Simulation summary

Crystal; Symmetry; Method; Result
PdCeBa₂O₆; Fm3̄m; r²SCAN; calculated min. direct gap 2.04 eV
LiBaLaWO6; I-4; r²SCAN; "calculated min. direct gap 3.61 eV; calculated E_gap with SO coupling 3.53 eV"